Calculated properties

* β-ZrF4(100) with one added ZrF4 unit, added Zr atom (originally bonded to 6 F) carrying 3 H (the surface has 3 F fewer), 1.54 nm² cell: r2SCAN+rVV10 Bader partial charge on the zirconium atom 2.56 e, Σq_Bader over the ligands -1.46 e, displacement of the Zr atom toward the vacuum -0.94 Å, shortest surface bond of the Zr atom 2.17 Å, number of remaining Zr–surface bonds 4